Simulation summary

Calculations on h-BN [P6₃/mmc] ((0001) in-plane biaxial strain of -1.5%) with DFT-LDA (remark: doubtful) yield a harmonic mean of the directional hole effective masses of 0.902 m_0.
Calculations on rhombohedral AlIn₃Sb₃As [R3m] with GGA-PBE yield a mass per unit volume of 5.101 g cm⁻³, an average nearest-neighbor distance of 2.678 Å, a cell parameter a of 9.088 Å, a c-axis length of 11.08 Å and a mean bond length between the Sb site and its 4 nearest neighbours of 2.814 Å.
Calculations on TiMoSe2S2 [P-6m2] with GGA-PBE yield an electronic density of states near the Fermi level (within about 0.2 eV) of 0.198 states/eV per atom.
With PBE+U, we obtain for hexagonal SnMn₃O₈ [P6₃mc] a ΔH_f of -1.84 eV atom⁻¹.
Calculations on tetragonal ZnNiLa₂Sb₄ [P4̄m2] with PW91 yield a calculated E_g of 0.00 eV.
Calculations on trigonal B₂NAs [P3m1] (in the unit cell of B₂NP) with rev-vdW-DF2 yield an average nearest-neighbor distance of 1.815 Å and an average distance from the As site to its first coordination shell of 2.060 Å.
With GGA-PBE, we obtain for trigonal ordered Mg₀.₅Zn₀.₅O [P3m1] ((0001) in-plane biaxial strain of -0.5%) a harmonic mean of the directional hole effective masses of 0.842 m_0, a strain energy of 0.441 meV/atom and a mean in-plane normal stress in the tension-positive convention of -1.024 GPa.
With GGA-PBEsol, we obtain for RuIrO4 [P21/c] (-1.5% biaxial strain in the (001) plane) a volume of 9.3 Å³ per atom.
With GGA-PBE, we obtain for monoclinic Pd₃CoSi₄ [Pm] ((001) in-plane biaxial strain of -2.4%) a Fermi-level density of states of 0.283 states/eV per atom.
With r²SCAN, we obtain for rhombohedral Zr₂Si₃CGe₄ [R3m] (remark: doubtful: it includes the strain energy of another functional's geometry) a ΔH_f of 0.26 eV atom⁻¹.
With GLLB-SC, we obtain for rhombohedral Zr₃Ge₃N₈ [R3] ((0001) in-plane biaxial strain of +1%) (remark: doubtful) a harmonic mean of the directional hole effective masses of 2.671 m_0.
With MACE-MPA-0+D3(BJ) (machine-learned potential), we obtain for monoclinic SnZnO₃ [P2/c] ((001) in-plane biaxial strain of -1%) (remark: without LO-TO splitting) a highest phonon wavenumber at q = 0 (without LO–TO splitting) of 638 1/cm.
With DFT-LDA, we obtain for rhombohedral Ba₂P [R3̄m] a volume of 43.3 Å³ per atom.
In the lab, unstrained Co (fcc, Fm-3m) shows a saturation moment per atom of 1.7 μB (approximate value). Calculations on cubic Co [Fm3̄m] ((110) in-plane biaxial strain of +0.5%) with GGA-PBEsol yield a net magnetic moment μ of 1.67 μ_B/atom.
Calculations on MgZn [P-6m2] (+0.75% biaxial strain in the (0001) plane) with PET-MAD-S 1.6 (machine-learned potential) yield a min. optical phonon freq. at Γ (imag. as negative) of 140.6 1/cm.
Calculations on trigonal ordered Sn₀.₂₅Si₀.₇₅ [P3m1] (shear strain of +1.5% between the [112̄0] and [0001] directions) with optB88-vdW yield an electronic density of states near the Fermi level (within about 0.4 eV) of 0.159 states/eV per atom.